Simulation summary

Task: estimate the HSE result for N_O in low-density a-InGaZnO4 (4.75 g/cm³) (at an O site originally bonded to Ga at 1.82 Å, In at 2.07 Å, In at 2.17 Å) (remark: a learned potential made the glass; not checked against measurements, and a related check on crystals missed; the RPA puts such levels lower in energy; one site in one model).
Answer: (+/-) charge transition level below the CBM 1.04 eV